{"compound": "beta-Ga₂O₃", "system": "F-Ca pair (F_O–Ca_Ga), charge +1, spin 1/2, on the O site with 3 Ga at a mean 1.91 Å and the Ga site with 6 O at a mean 2.00 Å, about C1 symmetry, nucleus: Ga with 4 O at 1.80 to 1.90 Å, 1.9 Å from the atom with the most spin", "method": "r²SCAN on HSE06 geometries", "remark": "the isotropic part lacks core polarization; in a test radical the isotropic part was over 25% off the all-electron value", "isotropic ⁶⁹Ga hyperfine coupling a [MHz]": -74.0, "axial ⁶⁹Ga hyperfine coupling b (A∥ = a + 2b) [MHz]": 1.64}
{"compound": "wurtzite GaN", "system": "O-Mn pair (O_N–Mn_Ga), charge 0, spin 5/2, about Cs symmetry, nucleus: Ga with 4 N at 1.90 to 1.96 Å, 3.19 Å from the atom with the most spin, mean of 2 alike", "method": "r²SCAN on HSE06 geometries", "remark": "the isotropic part lacks core polarization; in a test radical the isotropic part was over 25% off the all-electron value", "isotropic ⁶⁹Ga hyperfine coupling a [MHz]": 11.6, "axial ⁶⁹Ga hyperfine coupling b (A∥ = a + 2b) [MHz]": 0.63}
{"compound": "zinc-blende GaP", "space_group": "F-43m", "system": "Zn on Ga's site next to Zn on Ga's site, charge -1, spin 1/2, about C2v symmetry, nucleus: Ga with 4 P at 2.36 to 2.38 Å, 5.91 Å from the atom with the most spin, mean of 2 alike", "method": "DD-PBE0 on HSE06 geometries", "remark": "probably depends on the cell's size; rough, as it's sensitive to the k-mesh; the isotropic part lacks core polarization", "isotropic ⁶⁹Ga hyperfine coupling a [MHz]": -11.0, "axial ⁶⁹Ga hyperfine coupling b (A∥ = a + 2b) [MHz]": 4.02}
{"compound": "zinc blende GaAs", "space_group": "F4̄3m", "system": "Fe interstitial, charge +1, spin 3/2, about C3v symmetry, nucleus: Ga with 4 As at 2.39 to 2.50 Å and 1 Fe at 2.62 Å, 2.62 Å from the atom with the most spin", "method": "DD-PBE0 on HSE06 geometries", "remark": "the isotropic part lacks core polarization", "isotropic ⁶⁹Ga hyperfine coupling a [MHz]": -18.5, "axial ⁶⁹Ga hyperfine coupling b (A∥ = a + 2b) [MHz]": -0.50}
{"compound": "InGaZnO4", "space_group": "P2/m", "system": "W on Ga's site, Ga and Zn ordered in rows, charge +1, spin 1, about Cs symmetry, nucleus: Ga with 4 O at 1.88 to 1.90 Å, 3.19 Å from the atom with the most spin", "method": "PBEsol on HSE06 geometries", "remark": "the isotropic part lacks core polarization", "isotropic ⁶⁹Ga hyperfine coupling a [MHz]": 197, "axial ⁶⁹Ga hyperfine coupling b (A∥ = a + 2b) [MHz]": 2.20}